Si(001)-2x1:H, reaction H* + H* → H2(g) (recombinative desorption) at neighbouring atoms of two dimers in one row (Si-H and Si-H), 2.36 nm² cell by ωB97M-V//r2SCAN+rVV10 (remark: r2SCAN+rVV10 missed its lab check on barriers) → activation barrier 2.84 eV, reverse barrier (from the adsorbed products) 0.18 eV, overall barrier (largest rise from any state to a later one, desorption included) 2.84 eV